Calculated properties

Na2CdSiSe4 (C2, #5) / HSE06+D3 / computed least direct gap: 3.07 eV / density: 4.31 g/cm³
Zn3BeTe4 (P3m1, #156) / DFT-HSE06 / computed least direct gap: 2.58 eV
LiMnVO4 (Cmcm, #63) / r2SCAN+U / computed least direct gap: 2.58 eV
BaLu2S4 (Pnma, #62) / DFT-HSE06 / computed least direct gap: 2.60 eV / computed band gap with spin-orbit coupling: 2.58 eV
CaV3O6 (C2/m, #12) / DFT-HSE06 / computed least direct gap: 1.74 eV
CsSeS (P-1, #2) / r2SCAN+rVV10 / computed least direct gap: 1.57 eV
Ba4GeTe2 (I-42d) / DFT-HSE06 / computed least direct gap: 1.02 eV / computed band gap with spin-orbit coupling: 0.96 eV
Sc3Ge6SbTe12 (P-1) / DFT-r2SCAN / computed least direct gap: 0.83 eV
Sr3GaSb3 (P2_1/c, #14) / DFT-HSE06 / computed least direct gap: 0.89 eV
ordered Ga0.5Al0.5Te (R3m, #160) / DFT-HSE06 / computed least direct gap: 2.03 eV / computed band gap with spin-orbit coupling: 1.52 eV
Ba3Ca4H12Cl2 (P-6, #174) / DFT-HSE06 / computed least direct gap: 4.21 eV / computed band gap with spin-orbit coupling: 4.16 eV
Ge2As2S6ClF (P-1, #2) / HSE06+D3 / computed least direct gap: 3.35 eV / computed band gap with spin-orbit coupling: 3.33 eV / density: 3.21 g/cm³ / energy above competing phases: 34 meV/atom